DFT results

Q: What does r2SCAN+rVV10's gap plus its shift to 300 K, by r2SCAN's harmonic phonons, and in part a learned potential's expansion of a structure that it relaxed and DFT didn't give for K2S in Fm-3m (on the r2SCAN+rVV10 structure)?
A: The calculated energy gap is 2.16 eV.

Task: estimate the QSGW result for NaB₁₅ in Imma (at the HSE06 geometry).
Answer: calculated energy gap 1.00 eV